First-principles data

compound, space group, case, functional, result, expt.
Ba2PrRuO6, #123, -, MACE-MPA-0 (machine-learned potential), lowest optical phonon at the zone centre (negative if imaginary) -316.9 cm⁻¹, -
MnCo4Ga3, Pmmm, -, PBEsol, volume 11.5 Å³/atom, -
Ge2CdS2Te, #164, -, r2SCAN, volume 22.2 Å³/atom, -
Mn8Ga, #139, -, PBEsol+DMFT, theoretical band gap 0.00 eV, -
B8 BeSe, -, P = 8 GPa, r2SCAN, theoretical band gap 0.68 eV, BeSe (F-43m) at ambient pressure: band gap 4.2 eV
MnAgIn2Te4, #121, -, PBEsol, bulk modulus 38 GPa, -
Hf2ReRh, #123, -, r2SCAN, density 15.61 g/cm³; mean distance to the nearest neighbour 2.807 Å; lattice constant a 3.262 Å; lattice constant c 6.461 Å; mean distance from the Re site to its 8 nearest neighbours 2.798 Å, -
Rb2ZnGeSe4, #132, -, PET-OMAD-S (machine-learned potential), formation energy -0.68 eV/atom, -